First-principles data

formula & space group & case & theory & result & measured \\
\hline
ullmannite-type BiIrSe & - & - & GGA-PBE & density 12.24 g/cm^3; signed distance to the hull of all other phases (positive above) -11 meV/atom; cohesion energy 4.39 eV/atom & density 12.82 g/cm³ (pyrite type, 298 K, ordered, X-ray density) \\
novgorodovaite (Ca2(C2O4)Cl2·2H2O) & - & - & r2SCAN+rVV10 & density 2.48 g/cm^3; signed distance to the hull of all other phases (positive above) 1 meV/atom; cohesion energy 4.91 eV/atom & - \\
NbVO4 & I41md, #109 & - & r2SCAN+rVV10 & density 5.26 g/cm^3; signed distance to the hull of all other phases (positive above) -30 meV/atom; cohesion energy 6.72 eV/atom & - \\
Ni2F7 & Imma & - & r2SCAN+U & density 3.82 g/cm^3; signed distance to the hull of all other phases (positive above) 63 meV/atom; DOS(E_F) 0.55 per eV per atom & - \\
Mn4Si3C & P-43m, #215 & - & r²SCAN & density 3.78 g/cm^3; cohesion energy 3.79 eV/atom; DOS(E_F) 0.499 per eV per atom & - \\
LiCuFeF6 & P42nm, #102 & - & GGA-PBEsol & density 4.06 g/cm^3; DOS(E_F) 0.50 per eV per atom & - \\
PtHg4Cl2 & I4/mcm, #140 & - & r2SCAN+D3 & density 11.50 g/cm^3; signed distance to the hull of all other phases (positive above) 190 meV/atom; DOS(E_F) 0.50 per eV per atom & - \\
Mn4PdAu & P4/mmm, #123 & - & r²SCAN & density 9.51 g/cm^3; signed distance to the hull of all other phases (positive above) 16 meV/atom; cohesion energy 3.74 eV/atom; DOS(E_F) 0.58 per eV per atom & - \\
ReSeBr3 & C2/m & - & r2SCAN+rVV10 & density 6.65 g/cm^3; cohesion energy 3.42 eV/atom & - \\
TiReFeAl & F-43m, #216 & - & r²SCAN & density 9.41 g/cm^3; signed distance to the hull of all other phases (positive above) 164 meV/atom; cohesion energy 5.36 eV/atom; DOS(E_F) 0.94 per eV per atom & - \\
Ba2Yb2Bi2O & I4/mmm, #139 & - & r2SCAN+rVV10 & density 8.24 g/cm^3; signed distance to the hull of all other phases (positive above) -44 meV/atom; cohesion energy 4.20 eV/atom; DOS(E_F) 0.20 per eV per atom & - \\
BaAg2Cd(PO4)2 & C2/m, #12 & ISPIN = 1 & r²SCAN & density 5.74 g/cm^3; cohesion energy 4.78 eV/atom & - \\